First-principles data

When K2AgAuTe2 in P-6m2 is calculated with PBEsol, the formation energy is -0.62 eV per atom.
When MgGaB4 in P6/mmm is calculated with r2SCAN+D3(BJ) (remark: doubtful: it includes the strain energy of another functional's geometry), the formation energy is 0.06 eV per atom.
When MnNiS2O8 in P-3m1 is calculated with r2SCAN, the formation energy is -1.48 eV per atom.
We ran LDA on PdCuIn2 in P-6m2 (remark: doubtful: it includes the strain energy of another functional's geometry) and found that its formation energy is -0.09 eV per atom.
When TiVB2 in Amm2 is calculated with RPA@r2SCAN, the formation energy is -0.84 eV per atom.
We ran r2SCAN on C7H5Br2NO2 in P-1 (remark: doubtful: it includes the strain energy of another functional's geometry) and found that its formation energy is -0.19 eV per atom.
We ran optPBE-vdW on Na2ScTiSe4 in P2/m and found that its formation energy is -1.43 eV per atom.
When Pd2Ge3 in P63/mmc is calculated with r2SCAN, the formation energy is -0.22 eV per atom.
We ran LDA on Au4CuIn in F-43m and found that its formation energy is 0.16 eV per atom.
We ran PBEsol on WAu4 in I4/mmm and found that its formation energy is 0.15 eV per atom.
When CuSnBi in Fddd is calculated with PET-OMat-S (machine-learned potential), the formation energy is 0.13 eV per atom.
We ran AM05 on La2Pd2Cd in P4/mbm (remark: doubtful: it includes the strain energy of another functional's geometry) and found that its formation energy is -0.70 eV per atom.
When ordered Al2Si1.5Ge0.5O7 in R-3m is calculated with MACE-MPA-0 (machine-learned potential), the formation energy is -2.62 eV per atom.
We ran HSE06+D3(BJ) on Ti3SSe3Te2 in P3m1 (remark: doubtful: it includes the strain energy of another functional's geometry) and found that its formation energy is -1.16 eV per atom.
When HgCu5 in P-62m is calculated with BEEF-vdW, the formation energy is 0.14 eV per atom.
We ran MACE-MPA-0 (machine-learned potential) on TiVB6 in Cm and found that its formation energy is -0.49 eV per atom.
We ran r2SCAN-L on KYIn2I6 in R3 (remark: doubtful: it includes the strain energy of another functional's geometry) and found that its formation energy is -1.30 eV per atom.
We ran PBEsol on H8Zn3P2O12 in P21/c and found that its formation energy is -1.58 eV per atom. Measurements on H8Zn3P2O12 (β-hopeite, Pnma) find a formation enthalpy of -4091.5 kJ/mol (298 K).
When Sr2PdGa3 in P63/mmc is calculated with r2SCAN, the formation energy is -0.58 eV per atom.
When SnTiSe4 in C2/m is calculated with SCAN+rVV10 (remark: doubtful: it includes the strain energy of another functional's geometry), the formation energy is -0.75 eV per atom.
We ran PBEsol on Bi2InS4I in C2/m and found that its formation energy is -0.50 eV per atom.
When MgRh4Ga3 in Cmmm is calculated with PBEsol, the formation energy is -0.73 eV per atom.
We ran PET-OMat-S (machine-learned potential) on TiNbCo4 in P4122 and found that its formation energy is -0.23 eV per atom.
We ran PBEsol on Ir2PbGa2 in P63/mmc and found that its formation energy is -0.08 eV per atom.